Relaxed structures from a DFT study of Al on Ge's site next to P on Ge's site in Ge (Fd-3m)

They can include metastable forms and reference structures, such as a clean host or a free molecule. Learned potentials proposed many of the starting structures, and made any amorphous part.

A periodic cell (AlGe254P), relaxed in HSE06:
256
Lattice="-11.372 11.372 11.372 11.372 -11.372 11.372 11.372 11.372 -11.372" pbc="T T T"
Ge 7.107 7.107 -7.108
Ge 9.959 9.939 -7.11
Ge 7.11 12.79 -7.107
Ge 5.686 8.527 -5.687
Ge 11.388 8.51 -5.687
Ge 8.536 11.364 -5.687
Ge 5.686 14.212 -5.685
Ge 7.107 4.264 -4.265
Ge 4.264 7.109 -4.263
Ge 9.951 7.102 -4.269
Ge 7.108 9.948 -4.266
Ge 4.264 12.794 -4.261
Ge 7.106 15.636 -4.264
Ge 4.263 18.479 -4.264
Ge 11.388 5.685 -2.862
Ge 2.843 2.843 -2.842
Ge 8.52 2.84 -2.836
Ge 14.212 2.841 -2.836
Ge 5.686 5.685 -2.844
Ge 2.845 8.532 -2.84
Ge 8.531 8.526 -2.845
Ge 14.212 8.523 -2.849
Ge 5.687 11.369 -2.844
Ge 2.842 14.215 -2.838
Ge 5.68 17.053 -2.841
Ge 7.101 1.42 -1.415
Ge 18.475 1.424 -1.423
Ge 4.263 4.266 -1.421
Ge 9.959 4.262 -1.433
Ge 15.635 4.263 -1.418
Ge 1.422 7.113 -1.417
Ge 7.108 7.106 -1.424
Ge 12.795 7.103 -1.423
Ge 9.952 9.948 -1.424
Ge 4.261 9.956 -1.416
Ge 1.425 12.798 -1.406
Ge 7.119 12.792 -1.435
Ge 4.262 15.635 -1.414
Ge 2.841 0 0
Ge 8.526 -0.003 0.002
Ge 14.213 -0.001 0
Ge 19.898 0.002 -0.002
Ge 5.682 2.844 0.003
Ge 11.371 2.842 0
Ge 17.057 2.843 0.003
Ge 2.843 5.688 0.001
Ge 8.536 5.685 -0.008
Ge 14.215 5.686 0.003
Ge 0.006 8.538 0.007
Ge 5.687 8.528 -0.003
Ge 11.373 8.526 -0.002
Ge 2.863 11.389 0.017
Ge 8.528 11.367 -0.004
Ge 0.016 14.235 0.017
Ge 5.684 14.185 -0.014
Ge 2.812 17.056 -0.014
Ge 7.103 -1.424 1.424
Ge 12.791 -1.424 1.422
Ge 18.473 -1.415 1.42
Ge 4.261 1.423 1.423
Ge 9.948 1.42 1.422
Ge 15.633 1.422 1.423
Ge 1.418 4.267 1.419
Ge 7.11 4.265 1.418
Ge 12.793 4.262 1.423
Ge -1.419 7.112 1.423
Ge 4.264 7.11 1.422
Ge 9.956 7.101 1.42
Ge 7.119 9.936 1.421
Ge 1.425 9.966 1.426
Ge -1.407 12.798 1.426
Ge 4.272 12.817 1.445
Ge 9.952 12.788 1.416
Ge 1.444 15.644 1.445
Ge 7.086 15.606 1.427
Ge 4.233 18.458 1.427
Ge 1.415 21.324 1.417
Ge 2.84 -2.837 2.841
Ge 14.215 -2.843 2.843
Ge 19.892 -2.837 2.841
Ge -0.001 0 2.842
Ge 5.685 0.002 2.844
Ge 11.368 -0.003 2.843
Ge 17.054 0.003 2.844
Ge -2.844 2.843 2.844
Ge 2.84 2.845 2.842
Ge 8.528 2.844 2.843
Ge 14.212 2.841 2.845
Ge 0 5.688 2.844
Ge 5.686 5.687 2.84
Ge 11.374 5.683 2.844
Ge -2.841 8.532 2.846
Ge 2.842 8.534 2.843
Ge 8.535 8.52 2.841
Ge 5.683 11.358 2.813
Ge -2.839 14.214 2.843
Ge -0.014 17.056 2.813
Ge 0.016 11.389 2.864
Al 2.892 14.264 2.892
Ge 5.673 17.045 2.876
Ge 7.085 12.799 4.234
Ge 1.426 18.458 4.234
Ge 7.107 -4.264 4.284
Ge 12.795 -4.264 4.266
Ge 4.263 -1.418 4.264
Ge 9.945 -1.426 4.268
Ge 15.635 -1.421 4.266
Ge 1.421 1.422 4.262
Ge 7.107 1.423 4.266
Ge 12.79 1.419 4.267
Ge -1.422 4.266 4.264
Ge 4.263 4.266 4.264
Ge 9.95 4.264 4.266
Ge 15.635 4.263 4.267
Ge -4.264 7.108 4.265
Ge 1.421 7.11 4.265
Ge 7.106 7.107 4.264
Ge 12.789 7.111 4.266
Ge -1.417 9.956 4.262
Ge 4.262 9.958 4.263
Ge 9.938 9.96 4.262
Ge -4.262 12.794 4.265
Ge 1.444 12.817 4.273
Ge -1.415 15.635 4.263
P 4.295 15.667 4.295
Ge 8.541 -5.682 5.69
Ge 14.216 -5.686 5.686
Ge 5.689 -2.83 5.69
Ge 11.375 -2.84 5.688
Ge 2.843 0.002 5.686
Ge 8.531 0.004 5.688
Ge 14.215 0 5.688
Ge 0.002 2.844 5.683
Ge 5.685 2.845 5.686
Ge 11.372 2.844 5.688
Ge -2.846 5.685 5.687
Ge 2.839 5.687 5.687
Ge 8.527 5.687 5.685
Ge 14.211 5.687 5.687
Ge -5.688 8.527 5.687
Ge -0.004 8.528 5.688
Ge 5.68 8.531 5.681
Ge 11.363 8.537 5.685
Ge -2.845 11.369 5.688
Ge 2.812 11.358 5.684
Ge 8.509 11.389 5.685
Ge -5.686 14.212 5.687
Ge -0.014 14.185 5.684
Ge 5.672 14.248 5.673
Ge 2.875 17.045 5.673
Ge -2.842 17.052 5.681
Ge 7.107 -7.088 7.108
Ge 12.795 -7.106 7.108
Ge 4.283 -4.265 7.108
Ge 9.957 -4.259 7.114
Ge 1.423 -1.424 7.103
Ge 7.113 -1.415 7.114
Ge 12.794 -1.418 7.113
Ge -1.416 1.42 7.102
Ge 4.265 1.423 7.108
Ge 9.953 1.423 7.113
Ge 1.417 4.265 7.112
Ge 7.108 4.264 7.109
Ge 12.793 4.264 7.111
Ge -1.425 7.106 7.109
Ge 4.263 7.107 7.107
Ge 9.947 7.109 7.106
Ge -4.267 9.948 7.109
Ge 1.419 9.936 7.12
Ge 7.102 9.951 7.103
Ge -7.107 12.79 7.112
Ge -1.436 12.792 7.12
Ge 4.233 12.799 7.086
Ge 1.426 15.606 7.086
Ge 5.689 -5.683 8.542
Ge 11.375 -5.684 8.532
Ge 8.533 -2.838 8.534
Ge 0.001 -0.003 8.527
Ge 5.687 0.004 8.532
Ge 11.378 0.007 8.538
Ge -2.837 2.84 8.521
Ge 2.842 2.844 8.53
Ge 8.531 2.846 8.532
Ge -0.009 5.685 8.537
Ge 5.684 5.686 8.528
Ge 11.368 5.687 8.528
Ge -2.846 8.526 8.532
Ge 2.84 8.52 8.536
Ge 8.525 8.532 8.527
Ge -5.688 11.364 8.537
Ge -0.005 11.368 8.529
Ge 5.684 11.389 8.51
Ge 8.522 14.213 8.523
Ge 12.791 -9.95 9.949
Ge 9.945 -7.105 9.946
Ge 4.267 -1.426 9.946
Ge 1.421 1.42 9.949
Ge 7.105 7.109 9.948
Ge 12.792 7.119 9.937
Ge 4.261 9.96 9.939
Ge 9.947 9.953 9.948
Ge 7.112 -4.259 9.958
Ge 9.954 -1.417 9.956
Ge 7.112 1.423 9.954
Ge -1.434 4.262 9.96
Ge 4.265 4.264 9.951
Ge 9.955 4.262 9.956
Ge -4.27 7.102 9.952
Ge 1.419 7.101 9.957
Ge -7.111 9.939 9.96
Ge -1.425 9.948 9.953
Ge 1.415 12.788 9.953
Ge 11.368 -8.529 11.369
Ge 8.531 -5.684 11.376
Ge 5.687 -2.84 11.376
Ge 2.843 -0.004 11.369
Ge 8.537 0.007 11.379
Ge -0.001 2.842 11.372
Ge 5.687 2.844 11.373
Ge -2.863 5.685 11.389
Ge 2.843 5.683 11.375
Ge 8.527 5.687 11.369
Ge -5.688 8.51 11.389
Ge -0.003 8.526 11.374
Ge 5.684 8.537 11.364
Ge 11.367 8.529 11.368
Ge 9.948 -9.95 12.792
Ge 7.107 -7.106 12.796
Ge 4.265 -4.264 12.796
Ge 1.421 -1.424 12.792
Ge 7.112 -1.418 12.795
Ge 4.266 1.419 12.791
Ge 1.422 4.262 12.795
Ge 7.109 4.264 12.794
Ge -1.424 7.103 12.796
Ge 4.265 7.111 12.79
Ge 9.936 7.119 12.793
Ge 5.685 -5.686 14.217
Ge 2.842 -2.843 14.216
Ge -0.001 -0.001 14.214
Ge 5.687 0 14.216
Ge -2.837 2.841 14.213
Ge 2.844 2.841 14.214
Ge 0.002 5.686 14.216
Ge 5.686 5.687 14.212
Ge -2.85 8.523 14.213
Ge 4.265 -1.421 15.637
Ge 1.422 1.422 15.634
Ge -1.419 4.263 15.636
Ge 4.266 4.263 15.636
Ge 2.843 0.003 17.056
Ge 0.002 2.843 17.058
Ge 1.419 -1.415 18.474
Ge -1.425 1.424 18.476
Ge 2.84 -2.837 19.893
Ge -0.004 0.002 19.899

A periodic cell (AlGe254P), relaxed in r2SCAN:
256
Lattice="-11.352 11.352 11.352 11.352 -11.352 11.352 11.352 11.352 -11.352" pbc="T T T"
Ge 7.094 7.094 -7.095
Ge 9.941 9.922 -7.098
Ge 7.098 12.767 -7.094
Ge 5.676 8.512 -5.677
Ge 11.367 8.496 -5.676
Ge 8.521 11.344 -5.676
Ge 5.676 14.187 -5.674
Ge 7.094 4.256 -4.257
Ge 4.256 7.096 -4.256
Ge 9.933 7.09 -4.261
Ge 7.096 9.931 -4.258
Ge 4.256 12.771 -4.254
Ge 11.367 5.675 -2.856
Ge 2.838 2.838 -2.837
Ge 8.505 2.835 -2.831
Ge 14.187 2.836 -2.831
Ge 5.676 5.675 -2.839
Ge 2.84 8.517 -2.835
Ge 8.516 8.512 -2.84
Ge 14.187 8.509 -2.843
Ge 5.677 11.349 -2.838
Ge 2.837 14.19 -2.833
Ge 5.67 17.022 -2.836
Ge 7.088 1.418 -1.412
Ge 18.442 1.421 -1.421
Ge 4.256 4.258 -1.418
Ge 9.941 4.254 -1.43
Ge 15.607 4.256 -1.415
Ge 1.42 7.1 -1.415
Ge 7.096 7.093 -1.421
Ge 12.772 7.091 -1.421
Ge 4.254 9.938 -1.413
Ge 9.935 9.931 -1.421
Ge 1.423 12.776 -1.403
Ge 7.106 12.77 -1.433
Ge 4.255 15.607 -1.411
Ge 2.836 0 0
Ge 8.511 -0.003 0.002
Ge 14.188 -0.001 0
Ge 19.863 0.001 -0.002
Ge 5.673 2.839 0.003
Ge 11.351 2.837 0
Ge 17.027 2.838 0.003
Ge 2.838 5.678 0.001
Ge 8.521 5.675 -0.008
Ge 14.19 5.676 0.003
Ge 0.006 8.523 0.007
Ge 5.677 8.513 -0.003
Ge 11.353 8.512 -0.002
Ge 8.513 11.348 -0.004
Ge 2.858 11.369 0.017
Ge 0.016 14.211 0.017
Ge 5.674 14.16 -0.013
Ge 2.807 17.026 -0.013
Ge 7.09 -1.421 1.421
Ge 12.769 -1.421 1.42
Ge 18.44 -1.413 1.418
Ge 4.254 1.42 1.42
Ge 9.93 1.418 1.42
Ge 15.606 1.42 1.42
Ge 1.416 4.259 1.416
Ge 7.098 4.258 1.415
Ge 12.771 4.254 1.42
Ge -1.416 7.1 1.42
Ge 4.256 7.098 1.42
Ge 9.939 7.089 1.418
Ge 1.423 9.949 1.424
Ge 7.106 9.919 1.418
Ge -1.404 12.776 1.424
Ge 4.264 12.795 1.443
Ge 9.934 12.766 1.414
Ge 1.442 15.616 1.443
Ge 7.074 15.579 1.424
Ge 4.226 18.427 1.424
Ge 1.413 21.287 1.414
Ge 2.835 -2.831 2.836
Ge 14.19 -2.838 2.838
Ge 19.857 -2.832 2.836
Ge -0.001 0 2.837
Ge 5.675 0.002 2.839
Ge 11.348 -0.003 2.838
Ge 17.024 0.003 2.839
Ge -2.838 2.838 2.839
Ge 2.836 2.84 2.836
Ge 8.514 2.839 2.838
Ge 14.187 2.836 2.84
Ge 0 5.678 2.839
Ge 5.676 5.677 2.835
Ge 11.354 5.673 2.839
Ge -2.836 8.517 2.841
Ge 2.837 8.519 2.838
Ge 8.52 8.505 2.836
Ge 5.674 11.339 2.808
Ge -2.834 14.19 2.838
Ge -0.014 17.026 2.808
Ge 0.016 11.369 2.859
Al 2.886 14.238 2.886
Ge 5.665 17.018 2.868
Ge 7.074 12.775 4.227
Ge 1.423 18.427 4.227
Ge 7.095 -4.256 4.276
Ge 12.772 -4.257 4.258
Ge 4.255 -1.416 4.256
Ge 9.928 -1.423 4.26
Ge 15.608 -1.419 4.258
Ge 1.419 1.42 4.254
Ge 7.095 1.421 4.258
Ge 12.768 1.416 4.259
Ge -1.419 4.258 4.257
Ge 4.255 4.259 4.256
Ge 9.933 4.257 4.258
Ge 15.607 4.256 4.259
Ge -4.257 7.096 4.257
Ge 1.419 7.098 4.257
Ge 7.094 7.095 4.257
Ge 12.767 7.099 4.258
Ge -1.414 9.938 4.254
Ge 4.255 9.941 4.256
Ge 9.921 9.942 4.254
Ge -4.255 12.771 4.257
Ge 1.442 12.795 4.264
Ge -1.412 15.607 4.256
P 4.285 15.638 4.286
Ge 8.526 -5.672 5.68
Ge 14.192 -5.676 5.676
Ge 5.679 -2.825 5.68
Ge 11.356 -2.835 5.678
Ge 2.838 0.002 5.676
Ge 8.516 0.004 5.678
Ge 14.19 0 5.678
Ge 0.002 2.839 5.673
Ge 5.675 2.84 5.676
Ge 11.352 2.839 5.678
Ge -2.84 5.675 5.677
Ge 2.834 5.677 5.677
Ge 8.512 5.676 5.675
Ge 14.186 5.677 5.677
Ge -5.677 8.512 5.677
Ge -0.004 8.513 5.677
Ge 5.67 8.516 5.671
Ge 11.344 8.521 5.675
Ge -2.839 11.349 5.677
Ge 2.807 11.339 5.674
Ge 8.495 11.368 5.676
Ge -5.675 14.187 5.677
Ge -0.014 14.16 5.674
Ge 5.665 14.22 5.666
Ge -2.836 17.023 5.671
Ge 2.867 17.018 5.666
Ge 7.095 -7.076 7.096
Ge 12.772 -7.094 7.096
Ge 4.275 -4.256 7.096
Ge 9.939 -4.251 7.101
Ge 1.42 -1.421 7.091
Ge 7.1 -1.412 7.101
Ge 12.772 -1.415 7.1
Ge -1.413 1.418 7.089
Ge 4.257 1.421 7.096
Ge 9.936 1.42 7.1
Ge -4.258 4.256 7.095
Ge 1.415 4.258 7.099
Ge 7.095 4.257 7.096
Ge 12.771 4.257 7.098
Ge -7.096 7.094 7.095
Ge -1.422 7.093 7.096
Ge 4.256 7.095 7.095
Ge 9.93 7.096 7.094
Ge -4.259 9.931 7.096
Ge 1.417 9.919 7.107
Ge 7.09 9.933 7.091
Ge -7.095 12.767 7.099
Ge -1.434 12.77 7.107
Ge 4.226 12.775 7.075
Ge 1.423 15.579 7.075
Ge 5.679 -5.672 8.527
Ge 11.356 -5.674 8.517
Ge 8.518 -2.833 8.519
Ge 0.001 -0.003 8.512
Ge 5.677 0.004 8.517
Ge 11.358 0.007 8.523
Ge -2.832 2.835 8.506
Ge 2.837 2.839 8.514
Ge 8.516 2.841 8.517
Ge -0.008 5.675 8.522
Ge 5.675 5.676 8.513
Ge 11.348 5.677 8.513
Ge -2.841 8.512 8.517
Ge 2.835 8.506 8.521
Ge 8.511 8.517 8.512
Ge -5.677 11.344 8.522
Ge -0.005 11.348 8.514
Ge 5.675 11.368 8.496
Ge 8.508 14.187 8.509
Ge 12.769 -9.932 9.931
Ge 9.928 -7.092 9.929
Ge 7.1 -4.251 9.94
Ge 4.26 -1.423 9.929
Ge 9.937 -1.414 9.938
Ge 1.419 1.418 9.931
Ge 7.1 1.42 9.937
Ge -1.431 4.254 9.942
Ge 4.258 4.257 9.934
Ge 9.938 4.254 9.938
Ge -4.262 7.09 9.934
Ge 1.417 7.089 9.94
Ge 7.093 7.096 9.931
Ge 12.769 7.107 9.919
Ge -7.098 9.922 9.942
Ge -1.422 9.931 9.935
Ge 4.254 9.942 9.922
Ge 9.93 9.935 9.931
Ge 1.413 12.766 9.935
Ge 11.348 -8.514 11.349
Ge 2.838 -0.003 11.349
Ge 8.513 5.677 11.349
Ge 5.675 8.522 11.344
Ge 11.347 8.514 11.348
Ge 8.516 -5.674 11.356
Ge 5.677 -2.835 11.356
Ge 8.523 0.007 11.359
Ge -0.001 2.837 11.352
Ge 5.678 2.839 11.353
Ge -2.857 5.675 11.368
Ge 2.838 5.673 11.355
Ge -5.677 8.496 11.368
Ge -0.003 8.512 11.354
Ge 9.93 -9.932 12.77
Ge 7.095 -7.094 12.773
Ge 4.258 -4.257 12.773
Ge 1.419 -1.421 12.77
Ge 7.1 -1.415 12.772
Ge 4.259 1.416 12.768
Ge 1.42 4.254 12.772
Ge 7.097 4.257 12.772
Ge -1.421 7.091 12.773
Ge 4.257 7.099 12.767
Ge 9.918 7.107 12.77
Ge 5.675 -5.676 14.192
Ge 2.837 -2.838 14.191
Ge -0.001 -0.001 14.189
Ge 5.678 0 14.191
Ge -2.832 2.836 14.188
Ge 2.839 2.836 14.188
Ge 0.002 5.676 14.191
Ge 5.677 5.677 14.187
Ge -2.844 8.509 14.188
Ge 4.258 -1.419 15.609
Ge 1.42 1.42 15.606
Ge -1.416 4.256 15.608
Ge 4.258 4.256 15.608
Ge 2.838 0.003 17.025
Ge 0.002 2.838 17.028
Ge 1.417 -1.413 18.441
Ge -1.421 1.421 18.443
Ge 2.835 -2.832 19.858
Ge -0.003 0.001 19.864
